Calculated properties

| crystal | symmetry | theory | formation energy [eV/atom] |
|---|---|---|---|
| Cs2PbSnI6 | #123 | r2SCAN+rVV10 | -1.09 |